Computed values

Crystal	Case	Method	Remark	Net Cu growth per cycle (400 °C) [atoms/nm²]
thermal ALD of Cu on Cu(111) from [CuI]3, then O2, then NH3	doses: 10 Pa for 2 s then 100 Pa for 10 s then 100 Pa for 10 s, with 5 s purges	a mean-field microkinetic model on rev-vdW-DF2 (worse than guessing on published processes)	this model missed its lab check; growth may be false or begin too cold, as the functionals may put it too far downhill; saturation is unsure, as dense layers rebuild the surface; by-products leave only because the model's crowding weakens their binding; unlimited, CVD-like growth from an endless supply of gas	7.7